Simulation summary

| crystal | space group | system | functional | result |
|---|---|---|---|---|
| Nb₃B₄(017) slab | Immm | - | DFT-r2SCAN | specific surface energy 3.09 J m-2 |
| Mn3Al2Ge3O12 | Ia-3d | neutral O vacancy | r²SCAN+U | change in total supercell magnetisation on introducing a vacancy 0.00 μB |
| CuV₂O₆ | P1̄ | - | DFT-r2SCAN | average volume per atom 13.7 A^3/atom |
| BaFeO4 | Pnma | - | DFT-HSE06 | enthalpy of formation -1.56 eV atom⁻¹ |